First-principles data

We ran r2SCAN on wurtzite Zn0.67Mg0.33O with Be on 16.7% of the cation sites (stress-free, one quasi-random Zn24Mg16Be8O48 cell) (remark: the same calculation in r2SCAN+rVV10 missed its lab check) and found that its high-frequency dielectric constant perpendicular to the c axis is 3.44 and its ε∞ parallel to c is 3.52.
We ran r2SCAN+rVV10 on wurtzite-type AlN with calcium substituted on 25% and zirconium on 25% of the cation sites (zero external stress, random alloy modelled by one Al24Ca12Zr12N48 SQS) (remark: this method missed its lab check) and found that its high-frequency dielectric constant perpendicular to the c axis is 5.42 and its ε∞ parallel to c is 5.59.
We ran PBEsol on wurtzite-type AlN with strontium substituted on 8.33% and tin on 8.33% of the cation sites (zero external stress, random alloy modelled by one Al40Sr4Sn4N48 SQS) (remark: the same calculation in r2SCAN+rVV10 missed its lab check) and found that its high-frequency dielectric constant perpendicular to the c axis is 5.11 and its ε∞ parallel to c is 5.33.
When AlN (wurtzite, anion-site occupancy: C 4.17%, O 4.17%) (supercell of Al48C2N44O2, σij = 0 for all components) is calculated with PBEsol (remark: the same calculation in r2SCAN+rVV10 missed its lab check), the high-frequency dielectric constant perpendicular to the c axis is 4.61 and the ε∞ parallel to c is 4.85.
When wurtzite AlN alloyed with Sb at 33.3% of the cation sites (zero external stress, random alloy modelled by one Al32Sb16N48 SQS) is calculated with LDA (remark: the same calculation in r2SCAN+rVV10 missed its lab check; the gap is narrow, which makes responses unsure), the high-frequency dielectric constant perpendicular to the c axis is 11.46 and the ε∞ parallel to c is 9.76.
We ran PBEsol on wurtzite Al0.67Sc0.33N alloyed with Ga at 8.33% of the cation sites ((0001) growth plane, 0% biaxial strain, disorder represented by a single quasi-random Al28Sc16Ga4N48 supercell) (remark: the same calculation in r2SCAN+rVV10 missed its lab check) and found that its high-frequency dielectric constant perpendicular to the c axis is 5.50 and its ε∞ parallel to c is 5.81.
When wurtzite Al0.75Sc0.25N alloyed with In at 8.33% of the cation sites (zero external stress, random alloy modelled by one Al32Sc12In4N48 SQS) is calculated with HSE06 (remark: the same calculation in r2SCAN+rVV10 missed its lab check), the high-frequency dielectric constant perpendicular to the c axis is 4.75 and the ε∞ parallel to c is 4.95.
When wurtzite AlN with Ca on 16.7% of the cation sites and Ge on 16.7% of the cation sites (stress-free, one quasi-random Al32Ca8Ge8N48 cell) is calculated with LDA (remark: the same calculation in r2SCAN+rVV10 missed its lab check), the high-frequency dielectric constant perpendicular to the c axis is 5.04 and the ε∞ parallel to c is 5.18.